Simulation summary

| Compound | Space group | System | Method | Remark | Result |
|---|---|---|---|---|---|
| a-Al2O3-coated a-In3GaZn2O8 | - | Al atom (bonded to 5 O at 1.85 to 1.91 Å; 2.4 Å from the defect's centre; 0.7 Å into the amorphous Al2O3 from the interface) at an O vacancy (charge +2; 0.4 Å into the amorphous Al2O3 from the interface) in a stack | r²SCAN ΔSCF on HSE06 geometries | atoms' shifts narrowly missed their lab check; one small model of the interface; includes a wider rearrangement of the stack; the frozen core made Al's shifts 12% off in test molecules | ΔBE(Al 2p) vs. the interior mean of defect-free amorphous Al2O3 0.92 eV |
| α-Al2O3 | #167 | Cu–La defect pair (Cu_i–La_Al), charge +1, atom: Al with 6 O at 1.81 to 2.11 Å and 1 Cu at 2.17 Å, 2.2 Å from the defect | HSE06 ΔSCF on r²SCAN geometries | such values missed their lab check, which had only other elements | ΔEB(Al 2p) relative to the perfect crystal 0.27 eV |